* Pd2ZnSi2 (C2/m): PBEsol atomic volume 15.7 Å³ per atom
* SnRh2Cd (Fm-3m): PBEsol density of states within about 0.2 eV of the Fermi energy 0.651 states/eV per atom, mean carrier speed at the Fermi energy 3.782 10⁵ m/s